Simulation summary

compound	symmetry	theory	formation energy [eV per atom]
Pb$_{3}$Ge	P$\bar{4}$m2, no. 115	r2SCAN+rVV10	0.28